| compound | symmetry | system | functional | remark | surface energy [J/m²] |
|---|---|---|---|---|---|
| orthorhombic intermetallic MnFe(110) slab | Imma | - | r²SCAN | - | 2.40 |
| orthorhombic intermetallic Th2Fe2In(131) slab | Cmmm | - | r²SCAN | - | 1.33 |
| tetragonal scandium nickel silicide (ScNi4Si2) | P4_2/mnm | (110) facet, spin polarisation off | r²SCAN | - | 2.18 |
| hexagonal MoAgAsS(10-10) slab | P6_3mc | - | r²SCAN | - | 1.22 |
| tetragonal BaPb2MgCd4O8(001) slab | I4/mmm | - | r²SCAN | - | 0.27 |
| orthorhombic Ti4CrMnInAl(010) slab | Pmm2 | - | r²SCAN | - | 1.83 |
| tetragonal potassium aluminum silicide (KAl3Si) | I4mm | (112) facet | r²SCAN | - | 0.66 |
| orthorhombic ZnGe4(NH3)2S9(101) slab | I2_12_12_1 | - | r²SCAN | may be polar | 0.13 |
| ZrTiCr2Ge2 | I4mm | (001) surface | r²SCAN | - | 1.75 |
| zinc-blende titanium nitride(110) slab | - | - | r²SCAN | - | 1.85 |
| KFeO2 | Pna21 | (210) surface | r2SCAN+U | may be polar | 0.94 |
| monoclinic neodymium copper aluminum oxide (Nd2CuAlO6) | P2_1/c | (11-3) facet | r²SCAN | - | 1.39 |
| S | R-3 | (3-1-21) surface | r2SCAN+D4 | - | 0.16 |
| orthorhombic La8Fe4Ti4GeAsP2N12(111) slab | Pmm2 | - | r²SCAN | - | 1.30 |
| hexagonal intermetallic WCo3(20-21) slab | P-6m2 | - | r²SCAN | - | 2.09 |
| cubic SnSe2 (tin diselenide) | Pa-3 | (111) facet | r2SCAN+rVV10 | - | 0.20 |